At the HSE06 on r2SCAN geometries level, an In atom (neighbours O at 2.07, 2.13, 2.13, 2.14 and 2.20 Å; nearest metal In at 3.21 Å; 2.72 Å from the defect) at an O vacancy with one H 2.6 Å away (charge 0; as H on metal; the missing O was bonded to 4 In; the metals nearest to the vacant site are In at 2.1 Å, In at 2.2 Å, In at 2.6 Å, In at 2.7 Å and Ga at 3.6 Å) in amorphous InGaZnO4 of low density (5.53 g/cm³) (remark: not checked against measurements; a learned potential made the glass; this method's Ga and In couplings were 30 to 70% too small in two measured radicals; the isotropic part lacks core polarization; this form is never the stable one in HSE06) shows a ¹¹⁵In Fermi contact hyperfine coupling of -16.1 MHz, a principal value of A(¹¹⁵In) with the smallest magnitude of -15.8 MHz, a ¹¹⁵In hyperfine interaction along the principal axis of second-strongest coupling of -16.1 MHz and a ¹¹⁵In hyperfine interaction along the principal axis of strongest coupling of -16.5 MHz.